Simulation summary

* V_O + N near the interface of a-HfO2 on a-InGaZn4O7, 0.2 Å into the amorphous HfO2 from interface 1: r2SCAN (remark: one site in one model; includes a wider rearrangement of the stack; the same calculation in HSE06 missed its lab check) transition level above valence band of amorphous InGaZn4O7 (+4/+2) 0.84 eV
* N_O-H complex near the a-Al2O3/a-InGaZn4O7 interface, 2.2 Å into the amorphous InGaZn4O7 from interface 1: r2SCAN (remark: one site in one model; one charge is only metastable; the glass itself may hold the carrier; the passivant doesn't stay bonded at the defect; includes a wider rearrangement of the stack; its depth differs with its charge; the same calculation in HSE06 missed its lab check) transition level above valence band of amorphous InGaZn4O7 (+3/+2) -0.04 eV